First-principles data

When e + NbH → Nb+ + H- + e (ion-pair production, gas phase) is calculated with ωB97M-V//ωB97X-D3(BJ) (remark: not checked against measurements; an atom's spin-orbit lowering may be too small), the 0 K thermochemical threshold energy is 8.49 eV.
We ran LAK on r2SCAN geometries on an In atom (neighbours O at 2.08, 2.12, 2.12 and 2.18 Å; nearest metal Zn at 2.81 Å; 1.96 Å from the defect) with the most spin in its sphere at an O vacancy (charge +1; the missing O was bonded to 3 In and 1 Zn; nearest metals In at 2.0 Å, Zn at 2.0 Å, In at 2.4 Å, In at 2.8 Å and Zn at 3.7 Å) in amorphous In-Ga-Zn oxide (In:Ga:Zn = 1:1:2) (remark: not checked against measurements; a learned potential made the glass; the isotropic part lacks core polarization; this form is never the stable one in HSE06) and found that its A_iso(¹¹⁵In) is 2277 MHz, its ¹¹⁵In hyperfine interaction along the principal axis of weakest coupling is 2210 MHz, its ¹¹⁵In hyperfine interaction along the principal axis of second-strongest coupling is 2215 MHz and its largest-magnitude principal value of the ¹¹⁵In hyperfine tensor is 2406 MHz.
We ran PBE0-D3(BJ)//ωB97X-D3(BJ) on the gas-phase dissociative ionization e⁻ + NiI(NH2) → Ni(NH2)⁺ + I + 2 e⁻ (remark: not checked against measurements) and found that its 0 K thermochemical threshold energy is 10.61 eV.
We ran r2SCAN meta-GGA on a Zn atom (bonded to 4 O; 2.07 Å from the defect) at an O vacancy (charge 0; the missing O was bonded to 1 In, 2 Ga and 1 Zn; nearest metals In at 1.7 Å, Ga at 2.0 Å, Zn at 2.1 Å, Ga at 2.2 Å and In at 3.7 Å) in non-crystalline In–Ga–Zn oxide with [In]:[Ga]:[Zn] = 3:1:2 (remark: not checked against measurements; a learned potential made the glass; it may ionize in a larger cell; with the core hole its sign may differ) and found that its initial-state Zn 1s core-level binding energy shift relative to the Zn average in the defect-free film is 0.72 eV and its defect-induced initial-state shift in the Zn 1s binding energy of the same atom is 0.82 eV.
We ran BEEF-vdW on rescaled rev-vdW-DF2 geometries on outward diffusion of H at the stepped Mo(321) surface (1.8 H atoms/nm², from its most stable site up to 2.15 Å deep to that on the surface) and found that its overall barrier height excluding zero-point energy is 0.10 eV.
When Se_O in indium gallium zinc oxide (P2/m) (with its cations ordered, on the O site with 1 Ga + 3 In neighbours at a mean 2.15 Å, net spin 0 μB at charge +6 and 1 μB at charge +5, in a metastable form at charge +6) is calculated with r2SCAN meta-GGA (remark: it has rearranged away from the named sites; the same atoms are lower as another defect; one charge is never the lowest (negative U); an unsure charge correction; one vibration describes it poorly; one charge would lose its carrier to a band; such values missed their lab check), the ħω_eff, charge state q = +6, along the +6/+5 configuration coordinate is 41 meV and the ħω_eff, charge state q = +5, along the +6/+5 configuration coordinate is 24 meV.
When the gas-phase dissociative electron attachment e⁻ + Ru(allyl)Cl(CO)2 → RuCl(CO)2 + allyl⁻ is calculated with r2SCAN-D4//ωB97X-D3(BJ) (remark: not checked against measurements), the 0 K thermochemical threshold energy is 1.78 eV.
We ran PBE0-D3(BJ) on gaseous GaH2Cl and found that its electric dipole moment is 2.05 D, its ε_HOMO is -8.45 eV, its calculated HOMO-LUMO energy gap is 6.61 eV, its zero-point vibrational energy (ZPVE) is 38.0 kJ mol⁻¹, its standard entropy S° at 298 K is 264 J/(mol K) and its harmonic IR peak position of the most intense band is 2045 cm⁻¹.
When the monoclinic β polymorph of Ga₂O₃ (C2/m) with Ga-site Lu doping (site fraction 8.33%, dopant density 3.2×10²¹/cm³) (periodic array of neutral dopants, site beside 6 O, at the undoped r2SCAN lattice, no spin-orbit coupling) is calculated with r2SCAN meta-GGA (remark: the same calculation in HSE06 missed its lab check), the calculated change in Eg with doping (host-like valence edge to host-like conduction edge) is 0.304 eV.
When atomic H adsorbed on Ru(10-15) precovered with 2.4 (Cp) per nm² (1.69 nm² cell) is calculated with r2SCAN+rVV10//rev-vdW-DF2 (remark: the same calculation in rev-vdW-DF2 missed its lab check on clean surfaces; the search may have missed a lower arrangement of the layer), the formation energy with H₂(g) as the reference state is -0.70 eV.
We ran transition-state theory on ωB97M-V//r2SCAN+rVV10 on the reaction Ru(tmm)(CO)3 → C7H5O3Ru* + H* (by C-H scission; Ru(tmm)(CO)3 = tricarbonyl(trimethylenemethane)ruthenium) on amorphous WO₃ with an OH density of 4.1 nm⁻², as a model of native W oxide (1.46 nm² cell, gas at 10 Pa) (remark: r2SCAN+rVV10 missed its lab check on sticking probabilities; one patch of a glass that a learned potential made; the product can fall back, so it assumes a further step that takes 1 s; with estimated vibrations) and found that its base-10 logarithm of the per-site net rate in s⁻¹ at 150 °C, assuming no competing reactions is -23.4, its base-10 logarithm of the per-site net rate in s⁻¹ at 250 °C, assuming no competing reactions is -21.6, its base-10 logarithm of the per-site net rate in s⁻¹ at 350 °C, assuming no competing reactions is -20.4 and its base-10 logarithm of the per-site net rate in s⁻¹ at 450 °C, assuming no competing reactions is -19.4.
When O vacancy with 2 added H atoms near the amorphous HfO₂/amorphous InGaZn₄O₇ interface (1.8 Å into the amorphous HfO2 from interface 1) is calculated with HSE06 hybrid DFT (remark: one site in one model; the defect moves or rebonds away from this site; a lower structure may be missing; not checked against measurements), the total energy gain from adding 2 free H atoms, charge state +2 throughout is 3.87 eV.